Calculated properties

formula	space group	functional	¹²¹Sb quadrupole coupling constant [mm/s]
Na3Li3Sb2F12	Ia-3d	r2SCAN	1.09
GaSb(BO3)2	R-3	r2SCAN	1.90